1. Ti$_{3}$Cr$_{2}$N$_{5}$ [C2/m], (100)-oriented surface, 17.0 Å thick film: DFT (PBEsol) E$_{vac}$ − E$_{F}$ 3.66 eV
2. Sc2InAl2N5 [R3m], Pb substituting for In, 1 in 4: r2SCAN+rVV10+SOC (remark: doubtful: it includes the strain energy of another functional's geometry) ΔE$_{sub}$ 3.39 eV
3. niobium disulfide (NbS$_{2}$), neutral Nb-site vacancy in a sheet, 36 atoms per supercell: DFT (PBEsol) thickness between the outermost atoms 3.290 Å, average outward displacement of the defect's nearest neighbors 0.149 Å, maximum atomic displacement in the host lattice 0.149 Å
4. Cu$_{2}$InAlO$_{4}$ [R$\bar{3}$m], substitutional Cd on the In site, substitution level 1/4: DFT (PBEsol) ΔE$_{sub}$ 1.91 eV
5. molybdenum disulfide (MoS$_{2}$), ultrathin sheet: hybrid DFT (HSE06) E$_{vac}$ − E$_{CBM}$ 4.16 eV
6. AuCuSn$_{2}$, (010)-oriented film, film thickness ca. 11 Å, {0001} surface in the underlying hexagonal setting, Si substitution at the outermost Sn positions: DFT (PBEsol) E$_{vac}$ − E$_{F}$ 4.77 eV
7. Al2Cu [Immm], (110) surface, 4.5 Å film: DFT-LDA mean density of states in a window of roughly ±0.2 eV centred on E$_{F}$ 0.544 states/eV per atom
8. AlInGa₆P₄As₄ [P1, triclinic]: DFT (PBEsol) E$_{f}$ -0.35 eV per atom